Computed values

Within vdW-DF3-opt2, full-Heusler MnRu₂Si is found to have a volume per atom of 12.7 Å³ per atom.